Computed values

r²SCAN predicts that In-site Sn with added H close to the a-HfO₂/a-In₃GaZn₂O₈ interface (1.5 Å into the amorphous In3GaZn2O8 from interface 1) (remark: one site in one model; one charge is only metastable; the same calculation in HSE06 missed its lab check) has a thermodynamic transition level ε(+2/+1) relative to the valence band maximum of amorphous In₃GaZn₂O₈ of 1.89 eV, a thermodynamic transition level ε(+2/0) relative to the valence band maximum of amorphous In₃GaZn₂O₈ of 1.67 eV and a thermodynamic transition level ε(+1/0) relative to the valence band maximum of amorphous In₃GaZn₂O₈ of 1.44 eV.
r²SCAN gives an O vacancy near the interface of amorphous Al2O3 on amorphous In3GaZn2O8 (4.2 Å into the amorphous Al2O3 from interface 2, at a site bonded to 3 Al) (remark: one site in one model; one charge is only metastable; not converged with the cell's size; an unsure charge correction; a lower structure may be missing; the same calculation in HSE06 missed its lab check) a thermodynamic transition level ε(+2/+1) relative to the valence band maximum of amorphous In₃GaZn₂O₈ of 3.37 eV and a thermodynamic transition level ε(+2/0) relative to the valence band maximum of amorphous In₃GaZn₂O₈ of 2.95 eV.